DFT results

HSE06 run on MgHfN2(1 0 1) slab (space group I4_1/amd), top layer MgN, then HfN, from the bulk band edges finished: ionization potential = 4.62 eV
r2SCAN+rVV10 run on Be(H2PO2)2(0 0 1) slab (space group P4_12_12), top layer H, then P, from the bulk band edges finished: ionization potential = 6.54 eV
HSE06 run on weberite Na2NiCrF7(0 1 0) slab, top layer Na (out of NaNiF), then 2 F, from the bulk band edges finished: ionization potential = 6.11 eV
r²SCAN run on Cu2MgV2O8(0 0 1) slab (space group P2_1/c), top layer O, then Mg, from the bulk band edges finished: ionization potential = 6.56 eV
r²SCAN run on MgBeS2(1 1 0) slab (space group I-42d), top layer S, then MgBe, from the bulk band edges finished: ionization potential = 6.54 eV
HSE06 run on Cu2GaAlTe4(1 0 3) slab (space group I-42m), top layer a half layer of Cu, then Te and Ga, from the bulk band edges finished: ionization potential = 5.06 eV
HSE06 run on Ge5Si11(0 0 1) slab (space group Cm), top layer a half layer of Ge, then Ge and Ge, from the bulk band edges finished: ionization potential = 4.72 eV
r²SCAN run on ZnS (space group P63mc), (11-20) surface, ending in ZnS over ZnS, from the bulk band edges finished: ionization potential = 6.33 eV [expt.: ZnS (phase not stated): ionisation energy 7.5 eV (photothreshold)]
HSE06 run on Ga8As7P(1 0 0) slab (space group F-43m), top layer a half layer of Ga, then As3P, from the bulk band edges finished: ionization potential = 4.98 eV
r²SCAN run on NiScON (space group P4/mmm), (001) surface, ending in NiO over ScN, from the bulk band edges finished: ionization potential = 4.17 eV
HSE06 run on gunningite (ZnSO4·H2O), (0 1 0) face, top layer a half layer of Zn, then 2 O, from the bulk band edges finished: ionization potential = 9.24 eV
HSE06 run on tetragonal LaBiOS2(0 0 1) slab, top layer S, then Bi, from the bulk band edges finished: ionization potential = 5.42 eV